Computed values

At the Boltzmann equation in PET-OMat, on a structure that the potential relaxed and DFT didn't level, BiSmBa₂O₆ (space group P2₁/c) (temperature: 300) shows a wave-like tunneling fraction of κ_L at 300 K from the Boltzmann transport equation with a machine learning potential of 23 %, a four-phonon scattering fraction for heat-carrying phonons at 300 K (BTE, MLIP) of 13 %, a Λ at κ_cum/κ_L = 0.5 (MLP-based phonon BTE, 300 K) of 4.5 nm, a κ_ph(300 K) along a from Boltzmann transport with a machine-learned force field of 1.77 W m-1 K-1, a BTE-calculated LTC along the b axis at 300 K using a machine-learning force field (MLFF) of 1.84 W m-1 K-1 and a lattice thermal conductivity along the c axis at 300 K (BTE, MLIP) of 1.36 W m-1 K-1.
At the Boltzmann equation in PET-MAD, on a structure that the potential relaxed and DFT didn't level, LaKS₂ (space group P6₃/mmc) (temperature: 300) shows a wave-like tunneling fraction of κ_L at 300 K from the Boltzmann transport equation with a machine learning potential of 2 %, a four-phonon scattering fraction for heat-carrying phonons at 300 K (BTE, MLIP) of 7 % and a Λ at κ_cum/κ_L = 0.5 (MLP-based phonon BTE, 300 K) of 22.5 nm.
According to Boltzmann equation in PET-MAD, on a structure that the potential relaxed and DFT didn't, Bi₂LaO₄I (space group P4/mmm) (temperature: 300) has a wave-like tunneling fraction of κ_L at 300 K from the Boltzmann transport equation with a machine learning potential of 4 %, a four-phonon scattering fraction for heat-carrying phonons at 300 K (BTE, MLIP) of 14 % and a Λ at κ_cum/κ_L = 0.5 (MLP-based phonon BTE, 300 K) of 20.8 nm.
At the Boltzmann equation in PET-OMat, on a structure that the potential relaxed and DFT didn't level, VScO₄ (space group Cmcm) (temperature: 300) shows a wave-like tunneling fraction of κ_L at 300 K from the Boltzmann transport equation with a machine learning potential of 4 %, a four-phonon scattering fraction for heat-carrying phonons at 300 K (BTE, MLIP) of 8 % and a Λ at κ_cum/κ_L = 0.5 (MLP-based phonon BTE, 300 K) of 30.2 nm.